DFT results

At the r²SCAN+rVV10 level, Ca8O7(O2) in Immm shows a bulk modulus B of 114 GPa.

At the DFT (r2SCAN) level, the (001) surface of BaIr$_3$O$_6$ in C2/m, #12 (remark: on (001), next to Ba and O) shows an activation barrier E$_a$ for dissociative adsorption of H$_2$(g) calculated with the r2SCAN functional of 0.59 eV, a DFT-r2SCAN reaction barrier for H$_2$ dissociation from the adsorbed molecular precursor of 0.76 eV and an energy of the H$_2$ dissociation transition state with the r2SCAN functional of 0.59 eV.

At the DFT (r2SCAN) level, Ca$_2$Al$_2$SiO$_7$ in P2$_1$, #4 shows a volumetric mass density of 3.06 g cm⁻³, a decomposition energy ΔE$_d$ (compound minus competing phases) of -1 meV per atom and an E$_{coh}$ per atom of 6.31 eV/atom. When Ca2Al2SiO7 (gehlenite, P-421m) is measured, the density is 3.04 g/cm³ (from specific gravity).

According to DFT (r2SCAN), NbRuSi$_2$ in Pbam, #55 (elements: metals) has a lowest E$_f$ (antisite pair) of 2.17 eV.

According to derived from a search for surface states (r²SCAN), AgGePH$_3$I$_3$ in Cc, #9 has a surface-to-bulk band gap ratio (semilocal DFT) of 100 %.

According to DFT (r2SCAN), SrRh$_3$O$_6$ in C2/m, #12 has an average volume per atom of 13.8 A^3/atom.

According to DFT (r2SCAN), ScIn$_2$F$_7$ in Cm, #8 has a net magnetic moment μ of 0.00 Bohr magnetons per atom.

At the r²SCAN+rVV10 level, the (102) facet of tetragonal MgSnBi2 in I-42d, No. 122 shows a surface energy σ of 0.51 J/m².